r2SCAN+D4 predicts that In4Al2NSb5 (Pm) (remark: doubtful: it includes the strain energy of another functional's geometry) has a formation energy per atom of -0.07 eV per atom.

DFT-HSE06 predicts that Ti4AgZn (P4/mmm) (remark: doubtful: it includes the strain energy of another functional's geometry) has a formation energy per atom of -0.11 eV per atom.

r2SCAN+D3(BJ)-ATM predicts that Hg3SSe2 (Cc) has a formation energy per atom of -0.25 eV per atom.

DFT-PBEsol predicts that Sr2AuN (R-3m) has a formation energy per atom of -0.64 eV per atom.

DFT-PBEsol gives Zn4CuLiLa2 (Amm2) a formation energy per atom of -0.23 eV per atom.

OFR2 gives InCuPd2 (P4/mmm) a formation energy per atom of -0.40 eV per atom.

DFT-PBEsol predicts that IrSiGe (Pmn21) has a formation energy per atom of -0.37 eV per atom.

r2SCAN+SOC predicts that Nb3Ge2Sn (P3m1) has a formation energy per atom of 0.44 eV per atom.

SCAN gives In2S2Se (Immm) (remark: doubtful: it includes the strain energy of another functional's geometry) a formation energy per atom of -0.60 eV per atom.

Experiment gives Pt3Si (phase not stated) a formation enthalpy of -210.9 kJ/mol. DFT (LDA) gives Pt3Si (I4/mcm) a formation energy per atom of -0.53 eV per atom.

DFT-r2SCAN gives ZnCdZrSc (P4mm) a formation energy per atom of -0.29 eV per atom.

SCAN gives ordered Si0.375Ge0.625 (Pmm2) (remark: doubtful: it includes the strain energy of another functional's geometry) a formation energy per atom of 0.01 eV per atom.